First-principles data

With DFT (PBEsol), we obtain for a single P adatom on Ir(100) (remark: the same calculation in r2SCAN+rVV10 missed its lab check on barriers) a lowest-barrier direction's hop activation energy of 1.308 eV.
Calculations on a single Ge adatom on Pt(111) with DFT (PBEsol) (remark: the same calculation in r2SCAN+rVV10 missed its lab check on barriers) yield a lowest-barrier direction's hop activation energy of 0.252 eV.